HSE06+D3 run on SbOCl (antimonyl chloride) (space group P21/m, #11) finished: magnetic moment = 0.00 μ_B/atom
r²SCAN run on CaAuBi (space group P63/mmc) finished: magnetic moment = 0.00 μ_B/atom